Calculated properties

CaF2-type NiSi2 (111) surface, 18.7 Å film
functional: LDA
remark: doubtful: it includes the strain energy of another functional's geometry
surface energy per unit area: 1.34 J m-2

Al2PAs (11-20) surface (R3m), 5.9 Å film
functional: rSCAN
remark: doubtful: it includes the strain energy of another functional's geometry
surface energy per unit area: 0.99 J m-2

GaSnTe2 (110) surface (P4/mmm), 15.2 Å film
functional: rev-vdW-DF2
remark: doubtful: it includes the strain energy of another functional's geometry
surface energy per unit area: 0.31 J m-2

FeCo2 (0001) surface (P-3m1), 18.5 Å film
functional: PET-OMat-S (machine-learned potential)
surface energy per unit area: 2.12 J m-2

In (001) surface (Im-3m), 7.4 Å film
functional: r²SCAN
surface energy per unit area: 0.36 J m-2
experiment: In (I4/mmm): mean surface energy 0.63 J/m² (generally measured just below the melting point)

lautite (CuAsS) (Pnma), (010) surface, 5.6 Å film
functional: RPBE
surface energy per unit area: 0.30 J m-2

Ag2ClBr (R-3m), (11-20) surface, 3.9 Å film
functional: PBEsol
surface energy per unit area: 0.26 J m-2

SrCo2As2 (101) surface (I4/mmm), 7.4 Å film
functional: MACE-MPA-0 (machine-learned potential)
surface energy per unit area: 0.94 J m-2

RuRh (11-20) surface (R-3m), 4.0 Å film
functional: PBE
surface energy per unit area: 2.60 J m-2

Mn2ZnS3 (001) surface (Immm), 21.4 Å film
functional: PET-OMat-S (machine-learned potential)
remark: not the ground state
surface energy per unit area: 0.58 J m-2

pyrite-type RuSe2 (001) surface, 8.9 Å film
functional: PBE
remark: doubtful: it includes the strain energy of another functional's geometry
surface energy per unit area: 0.96 J m-2

Li2AgP (0001) surface (P63/mmc), 3.8 Å film
functional: PET-OMAD-S (machine-learned potential)
surface energy per unit area: 0.49 J m-2

alpha-WB (110) surface (I41/amd), 6.6 Å film
functional: r²SCAN
surface energy per unit area: 2.36 J m-2

FeCoNi (P3m1), (11-20) surface, 3.8 Å film
functional: PW91
remark: doubtful: it includes the strain energy of another functional's geometry
surface energy per unit area: 2.53 J m-2

B1 YbTe (001) surface, 9.3 Å film
functional: MACE-MPA-0 (machine-learned potential)
surface energy per unit area: 0.43 J m-2

wurtzite AlN (P63mc), (10-10) surface, 8.1 Å film
functional: r²SCAN
surface energy per unit area: 2.42 J m-2

Rh2SiGe (010) surface (Pmc21), 12.9 Å film
functional: PBEsol
surface energy per unit area: 2.42 J m-2

Mo2NiB2 (Immm), (010) surface, 9.0 Å film
functional: SevenNet-l3i5 (machine-learned potential)
surface energy per unit area: 3.07 J m-2

InGa2Al2P5 (R3m), (11-20) surface, 7.8 Å film
functional: PET-OMat-S+D3(BJ) (machine-learned potential)
surface energy per unit area: 0.98 J m-2

Mg2PdZn (110) surface (P4/mmm), 9.1 Å film
functional: PBEsol
surface energy per unit area: 1.07 J m-2

reidite (ZrSiO4), (001) surface, 13.1 Å film
functional: rigid-ion Morse (force field)
surface energy per unit area: 1.73 J m-2

MgCd3Se2Te2 (11-20) surface (P3m1), 11.3 Å film
functional: PBE
surface energy per unit area: 0.19 J m-2

CuZnS2 (010) surface (Pmc21), 6.5 Å film
functional: MACE-MPA-0 (machine-learned potential)
surface energy per unit area: 0.37 J m-2

rock-salt ZnO (110) surface, 10.6 Å film
functional: PBEsol+D3(BJ)
remark: doubtful: it includes the strain energy of another functional's geometry
surface energy per unit area: 2.35 J m-2